{"formula": "thorium monophosphide (ThP)", "sg": "Fm3̄m", "xc": "PBEsol with spin–orbit coupling", "resistivity at 300 K [μΩ cm]": 12.0, "expt.": "resistivity 34 μΩ cm (rocksalt, 293 K, specimen not of high purity or density)"}
{"formula": "hafnium zirconate (HfZrO₄)", "sg": "I4₁md", "case": "free holes", "xc": "r2SCAN with spin–orbit coupling", "Seebeck coefficient at 600 K (doping 1e+18 per cm³) [μV/K]": 671, "Seebeck coefficient at 600 K (doping 1e+19 per cm³) [μV/K]": 473, "Seebeck coefficient at 600 K (doping 1e+20 per cm³) [μV/K]": 278, "Seebeck coefficient at 600 K (doping 1e+21 per cm³) [μV/K]": 111}
{"formula": "K₂PdO₂", "sg": "Immm", "xc": "r2SCAN", "highest phonon frequency [cm-1]": 604, "highest longitudinal phonon frequency at gamma [cm-1]": 604, "mean phonon frequency [cm-1]": 243, "Debye temperature of the mean phonon frequency [K]": 466, "widest phonon gap [cm-1]": 107, "zero point energy [meV/atom]": 45.2}
{"formula": "Y₆SbO₁₂", "sg": "R3̄", "xc": "r2SCAN", "rms displacement at 298 K (Y, c) [Å]": 0.068, "rms displacement at 298 K (Y, perpendicular to c) [Å]": 0.075, "rms displacement at 298 K (Sb, c) [Å]": 0.056, "rms displacement at 298 K (Sb, perpendicular to c) [Å]": 0.057, "rms displacement at 298 K (O, c) [Å]": 0.080, "rms displacement at 298 K (O, perpendicular to c) [Å]": 0.082}
{"formula": "Mn₅O₈", "sg": "C2/m", "xc": "r2SCAN+U", "vibrational free energy (50 K) [meV/atom]": 74, "vibrational free energy (100 K) [meV/atom]": 73, "vibrational free energy (200 K) [meV/atom]": 67, "vibrational free energy (298 K) [meV/atom]": 54, "vibrational free energy (600 K) [meV/atom]": -19, "vibrational free energy (1000 K) [meV/atom]": -172}
{"formula": "LiBa₂B₅O₁₀", "sg": "P2₁/m", "case": "free carriers (electrons)", "xc": "HSE06 with spin–orbit coupling", "Seebeck coefficient at 600 K (doping 1e+18 per cm³) [μV/K]": -558, "Seebeck coefficient at 600 K (doping 1e+19 per cm³) [μV/K]": -362, "Seebeck coefficient at 600 K (doping 1e+20 per cm³) [μV/K]": -180, "Seebeck coefficient at 600 K (doping 1e+21 per cm³) [μV/K]": -72}
{"formula": "Ba₂Ag(BO₃)₂", "sg": "C2/m", "xc": "r2SCAN", "mean phonon frequency (Ag) [cm-1]": 148, "mean phonon frequency (Ba) [cm-1]": 100, "mean phonon frequency (B) [cm-1]": 868, "mean phonon frequency (O) [cm-1]": 439}
{"formula": "BaGaAlTe₄", "sg": "P4/nbm", "case": "at 600 K", "xc": "r2SCAN+rVV10", "median free path (heat carriers) [nm]": 20, "median speed (heat carriers) [km/s]": 1.6, "median lifetime (heat carriers) [ps]": 11}
{"formula": "GeSi₃", "sg": "P4̄m2", "case": "free holes", "xc": "r2SCAN with spin–orbit coupling", "remark": "The undoped crystal's own electrons and holes change the coefficient by 10 μV/K or more up to 10¹⁸ per cm³ at 600 K and up to 10¹⁹ at 900 K, and the second set's often at heavier doping and lower temperature too. Those values hang on the gap, and on giving electrons and holes the same relaxation time. r2SCAN usually makes a gap too narrow. HSE06 gives these bands a gap of 0.89 eV", "Seebeck coefficient at 600 K (doping 1e+18 per cm³) [μV/K]": 540, "Seebeck coefficient at 600 K (doping 1e+19 per cm³) [μV/K]": 382, "Seebeck coefficient at 600 K (doping 1e+20 per cm³) [μV/K]": 200, "Seebeck coefficient at 600 K (doping 1e+21 per cm³) [μV/K]": 63}
{"formula": "AlSiTe₃", "sg": "P3̄1m", "xc": "r2SCAN+rVV10", "volume [Å³ per atom]": 29.2}
{"formula": "AuInO₂", "sg": "R3̄m", "xc": "HSE06", "electronic permittivity": 5.35, "refractive index": 2.31, "birefringence": 0.192, "reflectance below the gap": 0.157, "electronic polarisability [Å³ per formula unit]": 8.33}
{"formula": "MgAuO₂", "sg": "Cmmm", "xc": "HSE06 with spin–orbit coupling", "undoped Seebeck coefficient (a, 300 K) [μV/K]": 619, "undoped Seebeck coefficient (a, 600 K) [μV/K]": 332, "undoped Seebeck coefficient (a, 900 K) [μV/K]": 245, "undoped Seebeck coefficient (b, 300 K) [μV/K]": -250, "undoped Seebeck coefficient (b, 600 K) [μV/K]": -104, "undoped Seebeck coefficient (b, 900 K) [μV/K]": -57}